Formula & Space group & System & Functional & Remark & Result & lab value \\
\hline
ClO$_{2}$Rb & Cmcm, No. 63 & +1% biaxial strain in the (001) plane & DFT (PBEsol) & - & strain energy 0.442 meV atom⁻¹; mean in-plane normal stress in the tension-positive convention 0.354 GPa & - \\
YRuRh$_{2}$C (yttrium ruthenium rhodium carbide) & P4/mmm, No. 123 & - & PET-OMat-S (machine-learned potential) & - & formation energy per atom -0.42 eV/atom & - \\
Au & - & +1.5% biaxial strain in the (111) plane & r²SCAN+rVV10 & - & in-plane ρ$_{0}$ × λ (⊥ c) 8.555 10⁻¹⁶ Ω m²; ρλ figure of merit for c-axis transport 8.433 10⁻¹⁶ Ω m²; mean in-plane normal stress in the tension-positive convention 1.420 GPa & - \\
Al$_4$GaInP$_6$ & #156 & - & r2SCAN meta-GGA & - & formation energy per atom -0.62 eV/atom & - \\
GaIn$_{3}$P$_{3}$Sb & Pmm2, No. 25 & - & r2SCAN meta-GGA & doubtful: the gap is so narrow that the bands may be inverted & electron band mass 0.05 mₑ & - \\
paramontroseite VO2 & Pnma & -2% biaxial strain in the (001) plane & r2SCAN meta-GGA & without LO-TO splitting & highest phonon wavenumber at q = 0 (without LO–TO splitting) 629 cm-1 & unstrained VO2 (low-temperature phase, P21/c): highest zone-centre phonon = 710 cm⁻¹ (infrared-active, E perpendicular to a_m, infrared spectroscopy) \\
CdAs$_{2}$ (cadmium arsenide) & I4$_{1}$22, No. 98 & +1.6% uniaxial strain along [001], other dimensions held & r²SCAN50 & - & calculated bandgap 2.98 eV & unstrained CdAs2 (tetragonal, I4122): band gap = 1.0 eV \\
BaPdO$_{3}$ (barium palladium oxide) & P6$_{3}$22, No. 182 & - & DFT (PBEsol) & - & V/N 16.6 Å^3/atom & - \\
D019 Ni$_{3}$Sn & - & +1.6% biaxial strain in the (0001) plane, other dimensions held & HSE06 hybrid DFT & - & density of states within about 0.2 eV of the Fermi energy 0.338 states/eV per atom; strain energy 8.192 meV atom⁻¹; mean in-plane normal stress in the tension-positive convention 6.235 GPa & - \\
thortveitite (Sc2Si2O7) & C2/m & at 6 GPa & DD-RSH-CAM & - & calculated bandgap 8.81 eV & - \\
AsIn$_{3}$P$_{2}$ & P$\bar{3}$m1, No. 164 & -0.5% uniaxial strain along [0001] & GFN1-xTB (tight binding) & - & V/N 19.8 Å^3/atom & - \\
Cd$_{3}$MgS$_{3}$Se & R3m, No. 160 & - & DFT-LDA & - & calculated bandgap 1.31 eV & - \\
AlAs (aluminum arsenide) & - & - & DSH & - & calculated bandgap 2.32 eV & band gap = 2.2 eV (0 K) \\
L12 Au$_{3}$Ni & Pm$\bar{3}$m, No. 221 & - & r2SCAN meta-GGA & - & V/N 15.8 Å^3/atom & - \\
ScAuO2 & R-3m & - & AM05 & - & harmonic mean of the directional hole effective masses 0.389 mₑ & - \\
YHf$_{2}$N$_{3}$ (yttrium hafnium nitride) & P$\bar{3}$m1, No. 164 & +2% uniaxial strain along [0001] & DFT (PBEsol) & without LO-TO splitting & highest phonon wavenumber at q = 0 (without LO–TO splitting) 522 cm-1 & - \\
MoS$_{3}$TeW & P3m1, No. 156 & - & rVV10 & - & formation energy per atom -0.65 eV/atom & - \\
Al$_{3}$AsSb$_{2}$ & Imm2, No. 44 & - & DFT (PBEsol) & - & harmonic mean of the directional hole effective masses 0.194 mₑ; Voigt–Reuss–Hill shear modulus 31.84 GPa; VRH-averaged elastic modulus E 80.94 GPa; Poisson's ratio ν$_{H}$ in the Hill approximation 0.271; Vickers hardness predicted by an empirical model 4.808 GPa & - \\
AsF$_{4}$Fr$_{2}$H$_{2}$K & I4/mmm, No. 139 & - & DD-r²SCANH+SOC & - & calculated lowest direct band-gap energy E$_{dir}$ 4.608 eV & - \\
Co$_{2}$GeIrSi$_{2}$ & P4mm, No. 99 & - & DFT (PBEsol) & doubtful: the cell is unstable against strain in DFT & C$_{11}$ 308.0 GPa; C$_{12}$ 189.5 GPa; C$_{13}$ 157.8 GPa; C$_{33}$ 277.6 GPa; C$_{44}$ -68.89 GPa & - \\
Cu$_{2}$CdTiS$_{4}$ (copper cadmium titanium sulfide) & I$\bar{4}$2m, No. 121 & - & PET-MAD-S 1.6 (machine-learned potential) & - & lowest zone-center optical phonon frequency (negative if imaginary) 58.01 cm-1 & - \\
CaCo$_{2}$SbSi & I4mm, No. 107 & +2.4% biaxial strain in the (001) plane & HSE06 hybrid DFT & - & lowest zone-center optical phonon frequency (negative if imaginary) 162.8 cm-1 & - \\
Ca3Nb2O8 & R-3m & - & HSE06 hybrid DFT & - & theoretical density 3.824 g cm⁻³; average nearest-neighbor distance 1.937 Å; length of lattice vector a 5.921 Å; lattice parameter c 18.62 Å; average first-shell bond length around the Ca site 2.367 Å & Ca3Nb2O8 (phase not stated): density = 4.23 g/cm³ \\
ZrTi$_{2}$Ni$_{3}$Si$_{3}$ (zirconium titanium nickel silicide) & P3m1, No. 156 & -1.5% biaxial strain in the (0001) plane & r2SCAN meta-GGA & - & length of lattice vector a 3.914 Å; lattice parameter c 9.889 Å; theoretical density 5.661 g cm⁻³; average nearest-neighbor distance 2.394 Å; shortest Zr–neighbor distance in the first coordination shell 2.455 Å; longest Zr bond length in the first coordination shell 2.548 Å & - \\
Ta$_{2}$W$_{2}$Ir intermetallic & I4/mmm, No. 139 & - & PET-OMat-S (machine-learned potential) & - & lowest zone-center optical phonon frequency (negative if imaginary) 92.96 cm-1 & - \\
TaNbPt2Au8 & C2/m & - & r²SCAN+SOC & - & formation energy per atom -0.09 eV/atom & - \\
AlCo$_{2}$Ni intermetallic & P4/mmm, No. 123 & - & r²SCAN-L & - & density of states within about 0.2 eV of the Fermi energy 0.837 states/eV per atom; average band velocity magnitude at E$_{F}$ 2.152 10⁵ m/s; spin polarization near the Fermi level -71.91 %; largest local spin magnetic moment μ$_{spin}$ 1.482 μ_B & - \\
L12 CrNi$_{3}$ & - & +2% uniaxial strain along [001] & AM05+SOC & - & density of states within about 0.2 eV of the Fermi energy 1.212 states/eV per atom; largest local spin magnetic moment μ$_{spin}$ 2.145 μ_B; largest orbital moment magnitude on any atom 0.015 μ_B & - \\
LaPdIrGe2 & I-4m2 & on the lattice of LaCoIrGe2 & WC & - & density of states within about 0.2 eV of the Fermi energy 0.738 states/eV per atom & - \\
BaPdInZn$_{2}$ intermetallic & I4mm, No. 107 & - & r2SCAN meta-GGA & - & V/N 23.6 Å^3/atom & - \\
MgCuP (magnesium copper phosphide) & F$\bar{4}$3m, No. 216 & - & DFT (PBEsol) & - & bulk elastic modulus 88 GPa & - \\
Be$_{2}$SeTe & I$\bar{4}$2d, No. 122 & - & r2SCAN meta-GGA & - & V/N 19.8 Å^3/atom & - \\